crystal & case & theory & remark & result \\
\hline
vacuum-separated ZrO$_2$ (011) slab containing 8 cation planes and constructed from the non-centrosymmetric orthorhombic structure (space group Pca2_1) & polar axis ∥ c, 3 O removed and 3 NH put in instead at each surface of a 38 Å² cell & r2SCAN+rVV10 & not checked against measurements & parent-crystal ΔE vs. bulk monoclinic (P21/c) 34.8 meV per cation \\
vacuum-separated HfO$_2$ (011) slab containing 8 cation planes and constructed from the non-centrosymmetric orthorhombic structure (space group Pca2_1) & polar along c, each face carrying 1 NH$_3$ per 37 Å² surface cell & LDA on r2SCAN+rVV10 geometries & not checked against measurements & parent-crystal ΔE vs. bulk monoclinic (P21/c) 48.6 meV per cation \\
vacuum-separated Hf$_{0.5}$Zr$_{0.5}$O$_2$ (111) slab containing 5 cation planes and constructed from the non-centrosymmetric orthorhombic structure (space group Pca2_1) & polar axis along c, alternating Hf/Zr layers, 1 F⁻ added to the positive face and 1 F substituted for O on the negative face per 1×2 cell (91 Å²) & one-shot HSE06 on r2SCAN+rVV10 orbitals and geometries & not checked against measurements & parent-crystal ΔE vs. bulk monoclinic (P21/c) 66.1 meV per cation; IE shift vs. bare film (from bulk E$_v$, avg. of both faces) 0.15 eV \\